Calculated properties

| crystal | system | theory | remark | segregation energy from the film's middle (negative if favorable) [eV per Dy] |
|---|---|---|---|---|
| freestanding (101)-oriented tetragonal ZrO2 (P42/nmc) thin film with a thickness of 6 cation layers | indexed on a 3.6 × 3.6 × 5.2 Å cell, bare, doped with 2 Dy for Zr and 1 O vacancy per 45 Å² cell, dopants in the second cation layer | r²SCAN+rVV10 | this method missed its lab check; the doped film is only metastable with the dopants in the middle | -0.443 |